DFT results

- CuInP2S6-type monolayer CuInP2S6, at -2% biaxial strain, in a form with no polar shift, on the polar form's lattice: HSE06 on r2SCAN+rVV10 geometries (remark: not checked against measurements) energy relative to the polar form 165.56 meV per 10-atom cell